DFT results

Within DFT-r2SCAN, a Ga atom (with a share of the trapped electrons; neighbours O at 1.87, 1.89 and 1.96 Å; nearest metal Ga at 2.49 Å; 1.41 Å from the defect) at an O vacancy (charge 0; the missing O was bonded to 2 Ga; nearest metals Ga at 1.4 Å, Ga at 1.6 Å, Ga at 2.7 Å, Ga at 3.6 Å and Ga at 3.6 Å) in amorphous Ga2O3 (remark: such values missed their lab check; a learned potential made the glass) is found to have a quadrupole coupling C_Q of ⁷¹Ga of 24.2 MHz and a field-gradient asymmetry η of 0.59.

Be/Sn co-substituted wurtzite AlN with cation-site fractions of 8.33% Be and 8.33% Sn (0 GPa, one Al$_{40}$Be$_4$Sn$_4$N$_{48}$ quasirandom supercell, spatially uniform +P to −P switching through P6_3/mmc) was studied in HSE06 on r2SCAN+rVV10 geometries, where its calculated band gap (at the transition state) equals 3.4 eV.

The band of the antisymmetric Ge-H stretch of GeH2 bonded to Ge (mixed with the antisymmetric Ge-H stretch of GeH2 bonded to two Ge; one mode per cell) at the reacting site after the step Ge2H6(g) → Ge2H5* + H* (at the two atoms of one dimer (bare Ge and bare Ge)) on adsorbate-free Si(001)-(2x1) (supercell cross-section 2.4 nm²) was studied in DFT-PBEsol (remark: the product may have lower forms), where its harmonic wavenumber equals 2072 cm-1.

The complex formed by a missing Mg atom and a F atom occupying an O lattice site in B1 MgO (charge +1, spin 1, about Cs symmetry, nucleus: O with 5 Mg at 2.04 to 2.08 Å, 3.04 Å from the atom with the most spin, mean of 2 alike) was studied in DFT-HSE06 (remark: HSE06, which gave the structure, may spread the hole too far), where its principal ¹⁷O hyperfine value (smallest in size) equals 1.20 MHz, its principal ¹⁷O hyperfine value (middle in size) equals 3.19 MHz, its principal ¹⁷O hyperfine value (largest in size) equals -23.5 MHz and its core-polarization part of the isotropic ¹⁷O hyperfine coupling equals 7.94 MHz.

The ligand transfer Cl* + Sn(acac)2 → acac* + SnCl(acac), which hands acac to a top Zn atom (originally bonded to 4 Cl) on δ-ZnCl$_2$(100) surface (1.82 nm^2 surface supercell) was studied in r2SCAN+rVV10 (remark: this method missed its lab check on barriers; a lower path may exist; no saddle was found), where its activation barrier (from the adsorbed state) equals 1.09 eV.

Within DFT-HSE06, the complex formed by a Si atom occupying a Ga lattice site and a Ca atom occupying a Ga lattice site in wurtzite GaN in No. 186 (charge +1, spin 1/2, about C1 symmetry, nucleus: Ga with 4 N at 1.93 to 1.96 Å, 1.96 Å from the atom with the most spin) (remark: the isotropic part lacks core polarization) is found to have an isotropic ⁶⁹Ga hyperfine coupling a of -97.5 MHz and an axial ⁶⁹Ga hyperfine coupling b (A∥ = a + 2b) of 1.40 MHz.

Within LAK on r2SCAN geometries, an O atom (bonded to 2 Ga and 2 Zn; 2.46 Å from the defect) at an O vacancy holding two H (charge 0; as two H on metals; the missing O was bonded to 3 Ga and 1 Zn; nearest metals Ga at 1.7 Å, Ga at 2.0 Å, Ga at 2.4 Å, Zn at 2.7 Å and Ga at 3.5 Å) in amorphous In-Ga-Zn oxide (In:Ga:Zn = 1:4:1) (remark: such values missed their lab check; a learned potential made the glass) is found to have a quadrupole coupling C_Q of ¹⁷O of -2.91 MHz.

A Zn atom (bonded to 4 O; 3.05 Å from the defect) at an O vacancy (charge 0; the missing O was bonded to 2 In and 2 Zn; nearest metals In at 1.7 Å, Zn at 1.7 Å, In at 2.4 Å, Zn at 2.7 Å and Zn at 3.1 Å) in amorphous phase of In-Ga-Zn-O with 5:1:6 cation stoichiometry was studied in DFT-r2SCAN (remark: not checked against measurements; a learned potential made the glass; with the core hole its sign may differ), where its initial-state Zn 1s binding-energy shift (relative to its element's mean in the defect-free film) equals 0.12 eV and its initial-state Zn 1s binding-energy shift (relative to the same atom without the defect) equals 0.13 eV.